Simulation summary

CuZn7 [Fm-3m] by r²SCAN, harmonic => lowest zone-center optical phonon frequency from r2SCAN (imaginary modes shown as negative) 96 cm⁻¹, highest Γ-point phonon frequency without LO-TO splitting (r2SCAN) 214 cm⁻¹, min. cell-doubling phonon freq. (r2SCAN, imaginary as negative) 70 cm⁻¹, frequency of the leading phonon instability in r²SCAN (negative, 0 if no mode is unstable) 0 cm⁻¹, highest lattice vibrational frequency from the r2SCAN meta-GGA 214 cm⁻¹, average phonon frequency ⟨ω⟩ calculated with r2SCAN 129 cm⁻¹
YCo3Ni2 [Cmmm] by r2SCAN => K0 150 GPa
ordered AlSb0.75As0.25 [I-42m] by r2SCAN => D_calc 4.11 g/cc, energy above the convex hull of competing phases 17 meV per atom, energy of cohesion 3.45 eV/atom
Ca2ZnSi3 [Fmmm] by r2SCAN => mean atomic volume 20.7 Å³/atom